According to rev-vdW-DF2, an ordered monolayer of the thiol C10H5F17S (R-SH → RS* + H*, R = 1H,1H,2H,2H-perfluorodecyl, H* on a surface anion) on unmodified Cu2O (111) surface (remark: this kind of calculation missed its lab check; a non-stoichiometric surface may be more stable; at one density or more, includes a rearrangement of the surface) has a molecular areal density of lowest energy per molecule (candidates 1.61, 2.15 and 3.23) of 2.15 molecules/nm².
At the optB88-vdW on rev-vdW-DF2 geometries level, an ordered monolayer of the thiol C8H18S (R-SH → RS* + ½ H2, R = octyl) on bare W(110) (remark: this kind of calculation missed its lab check) shows a molecular areal density of lowest energy per molecule (candidates 3.54, 4.04 and 4.72) of 4.04 molecules/nm².